Calculated properties

When a Zn atom (bonded to 3 O; to 4 O without the defect; 2.28 Å from the defect) at an O vacancy holding one H (charge +1; as H on metal; the missing O was bonded to 1 In and 3 Zn; nearest metals In at 2.0 Å, Zn at 2.1 Å, Zn at 2.3 Å, Zn at 3.1 Å and Zn at 3.2 Å) in indium zinc oxide (amorphous, 1 In per 5 Zn) is calculated with HSE06 on r²SCAN geometries (remark: such values missed their lab check; a learned potential made the glass), the zinc-67 quadrupolar coupling C_Q is 43.6 MHz. We ran HSE06 on r²SCAN geometries on a Zn atom (bonded to 4 O; 2.44 Å from the defect) (the lower in coupling of 2 such) at interstitial H (charge +1; as a hydroxyl; nearest metals Zn at 2.4 Å, Zn at 2.4 Å, Zn at 2.5 Å, Zn at 2.6 Å and Zn at 2.8 Å) in gallium zinc oxide (amorphous, 1 Ga per 5 Zn) (remark: such values missed their lab check; a learned potential made the glass; includes a lasting rearrangement of the glass) and found that its zinc-67 quadrupolar coupling C_Q is 16.9 MHz. When a Zn atom (bonded to 4 O; 2.63 Å from the defect) at an O vacancy holding one H (charge -1; as H on metal; the missing O was bonded to 1 In and 2 Ga; nearest metals Ga at 1.7 Å, Ga at 1.8 Å, In at 2.4 Å, Zn at 2.8 Å and Zn at 3.2 Å) in amorphous InGaZnO4 (a-InGaZnO4) is calculated with HSE06 on r²SCAN geometries (remark: such values missed their lab check; a learned potential made the glass; metals trap two of the electrons, and in HSE06 such forms are almost never as stable as charge +1; the sign means little, as η is near 1), the zinc-67 quadrupolar coupling C_Q is -29.2 MHz. We ran r2SCAN meta-GGA on a Zn atom (bonded to 4 O; 3.71 Å from the defect) at an O vacancy holding one H (charge +1; as H on metal; the missing O was bonded to 4 Zn; nearest metals Zn at 1.9 Å, Zn at 2.0 Å, Zn at 2.0 Å, Zn at 3.0 Å and Zn at 3.5 Å) in indium zinc oxide (amorphous, 1 In per 3 Zn) (remark: such values missed their lab check; a learned potential made the glass) and found that its zinc-67 quadrupolar coupling C_Q is 22.2 MHz and its EFG asymmetry parameter η is 0.75. We ran LAK on r²SCAN geometries on a Zn atom (bonded to 5 O at 1.92 to 2.40 Å) in amorphous InGaZnO_x (In/Ga/Zn molar ratio 2/1/3) (defect-free quenched configuration #6) (remark: such values missed their lab check; a learned potential made the glass; the sign means little, as η is near 1) and found that its zinc-67 quadrupolar coupling C_Q is -21.9 MHz. When a Zn atom (bonded to 5 O at 1.95 to 2.27 Å) in gallium zinc oxide (amorphous, 1 Ga per 1 Zn) (defect-free quenched configuration #7) is calculated with LAK on r²SCAN geometries (remark: such values missed their lab check; a learned potential made the glass), the zinc-67 quadrupolar coupling C_Q is -19.3 MHz. We ran r2SCAN meta-GGA on a Zn atom (with a share of the trapped electrons; neighbours O at 1.90, 2.03 and 2.09 Å; nearest metal Zn at 2.43 Å; 2.95 Å from the defect) at interstitial H (charge -1; as a hydroxyl; nearest metals Zn at 2.5 Å, Zn at 2.5 Å, In at 2.7 Å, In at 2.9 Å and Zn at 3.0 Å) in indium zinc oxide (amorphous, 1 In per 2 Zn) (remark: such values missed their lab check; a learned potential made the glass; it may ionize in a larger cell; metals trap two of the electrons, and in HSE06 such forms are almost never as stable as charge +1; includes a lasting rearrangement of the glass) and found that its zinc-67 quadrupolar coupling C_Q is -18.9 MHz and its EFG asymmetry parameter η is 0.56. We ran r2SCAN meta-GGA on a Zn atom (bonded to 4 O; 3.41 Å from the defect) at interstitial H (charge +1; as a hydroxyl; nearest metals Ga at 2.5 Å, Zn at 2.5 Å, Zn at 2.8 Å, Ga at 3.0 Å and Zn at 3.3 Å) in gallium zinc oxide (amorphous, 1 Ga per 2 Zn) (remark: such values missed their lab check; a learned potential made the glass; includes a lasting rearrangement of the glass) and found that its zinc-67 quadrupolar coupling C_Q is 40.2 MHz and its EFG asymmetry parameter η is 0.19. We ran r2SCAN meta-GGA on a Zn atom (bonded to 4 O and 1 H; to 4 O without the defect; 1.85 Å from the defect) at an O vacancy holding one H (charge +1; as H on metal; the missing O was bonded to 2 Ga and 2 Zn; nearest metals Zn at 1.8 Å, Ga at 1.9 Å, Ga at 2.4 Å, Zn at 2.4 Å and Ga at 3.5 Å) in amorphous InGaZnO_x (In/Ga/Zn molar ratio 1/3/6) (remark: such values missed their lab check; a learned potential made the glass) and found that its zinc-67 quadrupolar coupling C_Q is -16.5 MHz and its EFG asymmetry parameter η is 0.50.